Simulation summary

When Mn3Fe2VO8 (R3m) is calculated with r²SCAN+U, the net magnetic moment μ is 1.00 μB/atom.

When Lu2Mg3Sn3 (P4/mmm) is calculated with DFT (r2SCAN), the net magnetic moment μ is 0.00 μB/atom.